Crystal, Space group, Case, Method, Remark, Result
amorphous In-Ga-Zn oxide (In:Ga:Zn = 1:3:6), -, "O atom (neighbours Zn at 1.92 Å (which has 3 O), Zn at 1.96 Å (4 O), Zn at 2.03 Å (3 O), In at 2.35 Å (5 O); 2.66 Å from the defect) at an O vacancy (charge 0; the missing O was bonded to 1 Ga and 3 Zn; nearest metals Zn at 1.4 Å, Ga at 1.6 Å, Zn at 2.4 Å, Zn at 2.6 Å and Zn at 3.3 Å)", r2SCAN with half a core hole, such values missed their lab check; a learned potential made the glass; includes a lasting rearrangement of the glass, shift in the O K-edge absorption threshold with respect to the same atom without the defect -0.38 eV; shift in the center of gravity of the O K-edge absorption relative to the same atom without the defect -0.18 eV
six-coordinated surface site of ScF₃(100), -, "reaction Sc* + F* + HNMe2(g) → Sc(NMe2)* + HF(g) at a top Sc atom (originally bonded to 6 F), 1.62 nm² slab cell", HSE06-D3(BJ)//r2SCAN+rVV10, not checked against measurements, reaction energy of the ligand's uptake 1.16 eV
"HfO₂(1̄11) (monoclinic, hydroxylated, terminal OH 2.3/nm², bridging OH 2.3/nm²)", -, "band of the Hf-O stretch of O bonded to two Hf and Ru (mixed with the antisymmetric Hf-O stretch of O bonded to three Hf and Ru; Ru-O stretch of O bonded to two Hf and Ru; the higher in wavenumber of 2 such; one mode per cell) at the reacting site after the step O-H* + RuCp2 → O-Ru(C5H5)* + CpH, 1.3 nm² per periodic cell", rev-vdW-DF2, "not checked against measurements; the product may have lower forms; less sure, as it couples to atoms that were held", IR intensity per cell from the dynamic dipole normal to the surface 30 km/mol
iridium, "Fm3̄m, No. 225", "migration of the Ar interstitial, exposed to argon at 1 bar, assuming the solute remains dilute and no compound precipitates", r2SCAN + harmonic transition-state theory, "not checked against measurements; the small cell strains the interstitial, raising its energy; the small cell strains the saddle, raising its energy", log₁₀ of the permeability Φ (atoms m⁻¹ s⁻¹) at 100 °C -212.2; log₁₀ of the permeability Φ (atoms m⁻¹ s⁻¹) at 400 °C -110.7; log₁₀ of the permeability Φ (atoms m⁻¹ s⁻¹) at 800 °C -63.6
Na monomer on monolayer MoS₂, -, -, transition-state theory on rev-vdW-DF2 with r2SCAN+rVV10's prefactor, "the same calculation in r2SCAN+rVV10 missed its lab check on barriers; only a scale, as the barrier is under 3 kT", "rate constant k_hop(25 °C) per path, easiest direction 1.5e+11 s⁻¹; rate constant k_hop(100 °C) per path, easiest direction 2.7e+11 s⁻¹; rate constant k_hop(250 °C) per path, easiest direction 5.1e+11 s⁻¹; rate constant k_hop(400 °C) per path, easiest direction 7.2e+11 s⁻¹"
InAlP2 (P-4m2) with Si on 6.25% of the Al sites (6.8×10²⁰ cm⁻³), -, "ordered alloy, periodic array of neutral dopants, at the undoped r2SCAN lattice, no spin-orbit coupling", LAK on r2SCAN geometries, not checked against measurements, height of the Fermi level above the conduction band bottom for rigid-band doping of the pure crystal to the same free-electron density 0.248 eV; Fermi-level density of states N(EF) for the same number of electrons in rigid host bands 5.2e+21 per eV per cm³
defect complex V_O + 2 H near the heterointerface of an amorphous SiO₂ film on amorphous InGaZnO₄, -, 5.6 angstroms inside the SiO₂ (amorphous) from interface 2, HISS, one site in one model; not checked against measurements, "Eb relative to 2 free H atoms (positive if bound), at fixed charge q = +2 3.66 eV; Eb relative to 2 free H atoms (positive if bound), at fixed charge q = 0 5.23 eV; total detachment energy of 2 H to free atoms, Fermi level at the conduction band edge of amorphous InGaZnO₄ 5.23 eV"
polar orthorhombic (Pca21) HfO₂ with Y on 12.5% of the cation sites and W on 6.25% of the cation sites, -, "no applied stress, one SQS realization with cell contents Hf₂₆Y₄W₂O₆₄", DFT-PBEsol, not checked against measurements, orientationally averaged ε∞ 5.21
Si_W in a-W₆₄B₂₀N₁₆, -, "sample mean, one value per site", PBEsol on r2SCAN geometries, not checked against measurements; a learned potential made the glass; sites were chosen for an easy hop of the host's atom, energy barrier for hopping into an adjacent W vacancy 0.21 eV
bare Pd(111), -, "F atom (in F5W; bonded to W; F-W 1.89 Å; one of 4 alike) of the adsorbed product of the step WF6 → WF5* + F*, coverage 0.95 per nm²", r2SCAN ΔSCF on r2SCAN+rVV10 geometries, "its lab check passed, but had no case like this; the product may have lower forms", "EB(F 1s) (EF = 0, calibrated to one experimental line) 683.61 eV"
a-Ga-Zn-O (cation ratio Ga:Zn = 1:1), -, "O atom (bonded to 1 Ga and 3 Zn; 3.03 Å from the defect) at an O vacancy (charge +2; the missing O was bonded to 2 Ga and 1 Zn; nearest metals Zn at 1.8 Å, Ga at 2.0 Å, Ga at 2.4 Å, Ga at 3.0 Å and Zn at 3.2 Å)", LAK on r2SCAN geometries, such values missed their lab check; a learned potential made the glass, ¹⁷O quadrupolar coupling constant C_Q 3.66 MHz
"anionic OH⁻ cleavage of the Si–O bond in Si(CH₃)₂–O of the cyclic organosilicate low-k model Si(CH₃)₂O(SiH₂O)₃, aqueous", -, "extra explicit waters: 3, etchant: 1 M, mechanism: associative", ωB97M-V/C-PCM//B3LYP-D4, this method missed its lab check, "G(reactant complex) − G(separated reactants) at 25 °C 37.9 kJ/mol; Gibbs free energy of the first transition state (Si-O bond formation) relative to the separated reactants at 25 °C 65.4 kJ/mol; ΔG of the adduct intermediate with respect to the separate reactants at 25 °C 42.3 kJ/mol; G_rel(TS2) at 25 °C (Si–O bond rupture, isolated reactants = 0) 50.1 kJ/mol; free energy of the product complex with respect to the isolated reactants at 25 °C -7.4 kJ/mol"
TiB2, P6/mmm, "AlB2-type structure, in tension along [2-1-10], other stresses relaxed", RPBE, the same calculation in r2SCAN missed its lab check; in r2SCAN an instability sets in before the peak, "theoretical tensile strength, taken at the first true-stress peak 69.6 GPa"
low quartz (silica), -, "N–Zr defect pair (N_O–Zr_Si), charge +2, spin 1/2, about C1 symmetry, nucleus: Zr with 6 O at 1.87 to 2.89 Å and 1 N at 2.17 Å, part of the defect, 2.17 Å from the atom with the most spin", hybrid DFT (HSE06), -, ⁹¹Zr quadrupole coupling constant CQ 25.4 MHz; electric field gradient asymmetry parameter 0.79; atomic spin population (Voronoi partitioning) 0.005 electrons; l = 0 projected spin population in the atom's PAW sphere -0.002 electrons
alpha-alumina, -, "Ge–Zn defect pair (Ge_Al–Zn_Al), lowest-energy configuration for each charge state", DD-r2SCAN, not checked against measurements, "lowest eigenvalue of the elastic dipole tensor in charge state 0 (positive for lattice expansion) 8.6 eV; P2 (q = 0), elastic dipole tensor eigenvalue with P1 ≤ P2 ≤ P3 (positive for expansion) 11.0 eV; elastic dipole tensor, max. principal value (q = 0, > 0 for expansion) 11.0 eV"
bare NiAl(110), -, "ordered monolayer of the thiol C18H38S (R-SH → RS* + ½ H2, R = octadecyl)", r2SCAN+rVV10 on rev-vdW-DF2 geometries, "not checked against measurements; a small difference, which magnifies errors", "ΔE per added molecule (3.46 → 4.33 molecules/nm², ΔE < 0 favorable) -2.5 eV"
amorphous In-Ga-Zn oxide (In:Ga:Zn = 5:1:3), -, "Ga atom (bonded to 4 O; 3.85 Å from the defect) at an O vacancy holding one H (charge +1; as H on metal; the missing O was bonded to 4 In; nearest metals In at 2.0 Å, In at 2.0 Å, In at 2.3 Å, In at 3.6 Å and In at 3.6 Å)", HSE06 on r2SCAN geometries, "such values missed their lab check; a learned potential made the glass; the sign means little, as η is near 1", NQCC C_Q for Ga-71 -21.4 MHz
tetragonal strontium titanate, -, "substitutional Pt impurity at the Ti site (Pt_Ti), net magnetization 1 μB (q = +1), 0 μB (q = 0)", DD-r2SCAN, depends on the cell's size; may include a distortion of the host itself; such values missed their lab check, "vertical optical emission energy, conduction band to defect, charge +1 before capture 2.14 eV; vertical absorption energy for exciting a valence band electron to the defect at charge +1 1.61 eV"
WSe2, -, "recoiling W atom, 2H polytype, bonded to 6 Se, 150-atom cell at 0 K, at r2SCAN+rVV10's lattice, kicked about 3° off the line of one of its bonds, towards that neighbour, 3° from pointing at a bonded neighbour, 131° from the c axis, on a line that passes 0.1 Å from the Se atom 2.5 Å ahead, one trajectory after a recoil of 17.2 eV", r2SCAN molecular dynamics, -, PKA kinetic energy at t = 10.64 fs 14.53 eV; PKA kinetic energy at t = 13.53 fs 12.77 eV; PKA kinetic energy at t = 19.99 fs 7.76 eV; PKA kinetic energy at t = 30.05 fs 2.43 eV; PKA kinetic energy at t = 41.95 fs 1.04 eV; PKA kinetic energy at t = 63.19 fs 0.67 eV
α-arsenic triselenide, -, "substitutional Bi impurity at the Se site (Bi_Se), site 4e (2 × As, mean bond length 2.45 Å)", hybrid DFT (HSE06), "spin-orbit coupling matters here, and is left out; a charge may not be stable; not checked against measurements", (3+/+) thermodynamic transition level above the valence band edge 0.06 eV; (3+/+) thermodynamic transition level below the conduction band edge 1.98 eV
Ga₂O₃ with an amorphous structure, -, "O atom (bonded to 3 Ga; 3.04 Å from the defect) at an O vacancy (charge +2; the missing O was bonded to 3 Ga; nearest metals Ga at 1.9 Å, Ga at 2.1 Å, Ga at 2.4 Å, Ga at 3.5 Å and Ga at 3.5 Å)", DFT (r2SCAN), "not checked against measurements; a learned potential made the glass; without the cell's charged background, about 0.2 eV higher per unit of positive charge; with the core hole its sign may differ", "O 1s binding energy shift without final-state effects, relative to the O average in the defect-free film 0.19 eV; initial-state oxygen 1s core-electron binding energy minus that of the same atom without the defect 0.30 eV"
dinickel silicide, "Pnma, No. 62", substitutional Os impurity at the Si site (Os_Si), RPBE on r2SCAN geometries, not checked against measurements, solution energy of Os relative to bulk Os and bulk Si 3.31 eV
zirconium carbide, "Fm3̄m, No. 225", substitutional Au impurity at the C site (Au_C), PBEsol on r2SCAN geometries, not checked against measurements, dissolution energy of Au with bulk Au and diamond as reference states 3.72 eV
acetic acid-assisted hydrolysis of the Si-N bond of Si(NH₂)₃-N(SiH₃)₂ (a cluster model of silicon nitride) in aqueous solution, -, "extra explicit waters: 3, etchant: 1 M, mechanism: associative", ωB97M-V/C-PCM//B3LYP-D4, this method missed its lab check, "G(reactant complex) − G(separated reactants) at 25 °C 18.3 kJ/mol; Gibbs free energy of the first intermediate (adduct) relative to the separated reactants at 25 °C 24.7 kJ/mol; G_rel of intermediate 2 (adduct, 25 °C, reference: reactants at infinite separation) 8.6 kJ/mol; relative Gibbs energy of the third transition state (hydrogen transfer, 25 °C, separated reactants = 0) 26.0 kJ/mol; free energy of adduct intermediate IM3 with respect to the isolated reactants at 25 °C 21.9 kJ/mol; ΔG_TS4 relative to the sum of the isolated reactants (Si-N scission, T = 25 °C) 18.3 kJ/mol"
"TiSi by thermal ALD from TiI₄ (first pulse), Si₂Cl₆ (second pulse) and H₂ (third pulse) on the Si-terminated TiSi(210) surface (axes b < c < a)", -, "doses: 10 Pa for 2 s then 100 Pa for 10 s then 100 Pa for 10 s, with 5 s purges", a mean-field microkinetic model on r2SCAN+rVV10//rev-vdW-DF2 (worse than guessing on published processes), "this model missed its lab check; some by-products' volatility is assumed; no growth of TiSi; that may be false, as this functional puts deposition too far uphill; not yet steady; the outcome rests on a by-product's vapour pressure, which is very unsure", net Si loading per cycle at T = 200 °C 0.039 atoms/nm²; net Ti loading per cycle at T = 200 °C 0.00 atoms/nm²
gaseous RuO(NH2)F3, -, -, ωB97X-D3(BJ), -, dipole moment 3.65 D
HfZrO4, Pc, "Al on Zr's site next to Ti on Hf's site, polar orthorhombic phase, Hf and Zr in alternate (001) planes, charge -2, spin 1/2, about C1 symmetry, nucleus: O with 1 Al at 1.91 Å, 1 Hf at 2.06 Å and 1 Zr at 2.18 Å, 2.79 Å from the atom with the most spin", hybrid DFT (HSE06), -, a_iso(¹⁷O) -3.02 MHz; ¹⁷O dipolar hyperfine coupling T (A∥ = a_iso + 2T) -0.84 MHz; ¹⁷O nuclear quadrupole coupling e²Qq/h -1.82 MHz; electric field gradient asymmetry parameter 0.09; atomic spin population (Voronoi partitioning) 0.005 electrons; integrated p spin density inside the atomic PAW sphere 0.002 electrons
bare TiN(100), -, "surface Ti atom (bonded to 5 N, and to Cl of the adsorbate; 0.1 Å below the adsorbate-free surface's top heavy atom; one of 3 alike) beside reacted SiMeCl3 (split into CH3Cl2Si (on Ti) and Cl (on Ti)), coverage 0.86 per nm²", PBEsol ΔSCF on r2SCAN+rVV10 geometries, "its lab check passed, but had no case like this; other products may be lower", Ti 2p3/2 binding energy shift relative to the substrate peak 0.20 eV
ferroelectric lithium tantalate, -, Co interstitial (Coᵢ), DFT (r2SCAN), this charge state isn't settled, minimum Co–O interatomic distance in charge state +6 1.84 Å; minimum Co–O interatomic distance in charge state +5 1.85 Å
indium phosphide, "F4̄3m, No. 216", "substitutional C on the P site at the P-core 90° Shockley partial, Burgers vector 1/6⟨112⟩, line along ⟨110⟩, glide plane (111), core structure: glide set, with the double-period reconstruction, one defect per 16.7 Å of line", DFT (r2SCAN), -, "nearest-neighbour distance of C in the bulk, charge state -1 2.22 Å; net charge on the carbon atom from Löwdin population analysis, for the bulk defect with total charge -1 -0.84 e"
wurtzite AlN, P63mc, "Ca on Al's site next to Ga on Al's site, charge 0, spin 1/2, about C1 symmetry, nucleus: Ca with 5 N at 2.18 to 2.92 Å, part of the defect, 2.22 Å from the atom with the most spin", r2SCAN on HSE06 geometries, the isotropic part lacks core polarization, ⁴³Ca Fermi contact coupling -5.54 MHz; anisotropic ⁴³Ca hyperfine constant b (A∥ = a + 2b) -8.11 MHz
gaseous C2F5CH2OH, -, "name: 2,2,3,3,3-pentafluoro-1-propanol", G0W0@ωB97X-D3(BJ)//ωB97X-D3(BJ), -, "BE of occupied level 1 (levels counted from the highest, degeneracies grouped) 11.9 eV; BE of occupied level 2 (levels counted from the highest, degeneracies grouped) 13.5 eV; BE of occupied level 3 (levels counted from the highest, degeneracies grouped) 14.1 eV; BE of occupied level 4 (levels counted from the highest, degeneracies grouped) 15.7 eV; BE of occupied level 5 (levels counted from the highest, degeneracies grouped) 16.0 eV; BE of occupied level 6 (levels counted from the highest, degeneracies grouped) 16.6 eV"